Calculated properties

DFT-PBE run on Au2CuSn3 (C2/m), -2% uniaxial strain along [010] (remark: doubtful) finished: strain energy per atom = 0.817 meV atom⁻¹
PET-MAD-S 1.6 (machine-learned potential) run on Tl2SnCl6 (Fm-3m), +0.8% biaxial strain in the (110) plane finished: strain energy per atom = 0.359 meV atom⁻¹, avg. in-plane stress (+ = tension) = 0.257 GPa
MACE-MPA-0 (machine-learned potential) run on MgCd₂Zn₃O₆ (No. 8), -3% uniaxial strain along [001] finished: strain energy per atom = 2.899 meV atom⁻¹, applied uniaxial stress (σ > 0 for tension) = -2.170 GPa
PET-OMat-S+D3(BJ) (machine-learned potential) run on ordered W₀.₅Mo₀.₅S₂ (No. 187), -1% biaxial strain in the (0001) plane finished: strain energy per atom = 3.084 meV atom⁻¹, avg. in-plane stress (+ = tension) = -2.844 GPa
DFT-PBEsol run on WMoO6 (P4cc), -1% biaxial strain in the (110) plane finished: strain energy per atom = 1.970 meV atom⁻¹, avg. in-plane stress (+ = tension) = -2.447 GPa
MEAM (force field) run on Fe5Ni (R-3m), +0.8% biaxial strain in the (11-20) plane finished: strain energy per atom = 0.677 meV atom⁻¹, avg. in-plane stress (+ = tension) = 0.944 GPa
PBE+D3(BJ) run on ordered TaWSe₂.₅Te₁.₅ (No. 156), -2.25% biaxial strain in the (0001) plane finished: strain energy per atom = 8.707 meV atom⁻¹, avg. in-plane stress (+ = tension) = -3.251 GPa
PET-OMat-S (machine-learned potential) run on GeSSe, 2D slab, -1.5% biaxial strain in its plane finished: strain energy per atom = 4.714 meV atom⁻¹, mean in-plane stress (σxx + σyy)/2 (negative in compression) = -1.444 N/m
DFT-PBEsol run on cubic Na₃SbS₄, +4.5% shear strain between [001] and [110] finished: strain energy per atom = 0.432 meV atom⁻¹, τ_shear = 0.165 GPa
DFT-PBEsol run on ε-TaN (No. 189), +2% biaxial strain in the (0001) plane finished: strain energy per atom = 18.30 meV atom⁻¹, avg. in-plane stress (+ = tension) = 12.99 GPa
optB88-vdW run on InBi (F-43m), -1.6% biaxial strain in the (110) plane finished: strain energy per atom = 3.044 meV atom⁻¹, avg. in-plane stress (+ = tension) = -0.791 GPa
PET-MAD-S 1.6 (machine-learned potential) run on BiSb₃S₆, 2D slab, +1% uniaxial strain in its plane, at right angles to a shortest lattice vector finished: strain energy per atom = 0.150 meV atom⁻¹, 2D uniaxial stress σ (positive in tension) = 0.129 N/m